Computed values

La₂H₂ClI₃ (P3m1) was studied in rVV10, where its m_h* (harmonic average over directions) equals 3.445 m₀, its isotropic shear modulus μ (Hill approximation) equals 15.72 GPa, its VRH Young's modulus equals 39.46 GPa, its elastic tensor component C11 equals 74.32 GPa and its elastic tensor component C12 equals 20.13 GPa.
CuNO₃ (R-3c) was studied in vdW-DF2, where its m_h* (harmonic average over directions) equals 2.369 m₀, its isotropic shear modulus μ (Hill approximation) equals 17.66 GPa, its VRH Young's modulus equals 48.34 GPa, its elastic tensor component C11 equals 101.4 GPa and its elastic tensor component C12 equals 60.63 GPa.
the potassium thallium indium chloride K₂Tl₃InCl₆ (C2) was studied in r2SCAN+SOC (remark: doubtful), where its m_h* (harmonic average over directions) equals 1.046 m₀.
Cs₂Li₂SSe (P4mm) was studied in DFT (PBEsol), where its m_h* (harmonic average over directions) equals 1.052 m₀, its isotropic shear modulus μ (Hill approximation) equals 14.21 GPa, its VRH Young's modulus equals 34.95 GPa, its elastic tensor component C11 equals 43.93 GPa and its elastic tensor component C12 equals 10.84 GPa.